Simulation summary

crystal; symmetry; case; theory; result
Co2Pd2Ni3(11-20) surface; R3m; 3.9 Å slab; r2SCAN meta-GGA; "electronic density of states near the Fermi level (within about 0.2 eV) 0.779 states/eV per atom; largest local magnetic moment (spin contribution) 2.205 Bohr magnetons"
Mg5In6Al(001) surface; Immm; 20.4 Å slab; BEEF-vdW; electronic density of states near the Fermi level (within about 0.2 eV) 0.425 states/eV per atom